AlZnTa2 (space group No. 139), lattice parameters set to Ta2AuAl values by PBEsol (remark: doubtful) → mean Fermi velocity 5.332 10⁵ m/s, Drude plasma energy (along c) 4.205 eV, resistivity times mean free path, ρλ (along c) 16.21 10⁻¹⁶ Ω m²